a 4-coordinated vacancy neighboring one dopant atom in La-doped polar HfO2 for Δμ(O) = −3 eV was studied in r2SCAN (Freysoldt) (remark: Fermi level 2 eV below the conduction edge), where its defect formation energy (DFE) equals 3.40 eV.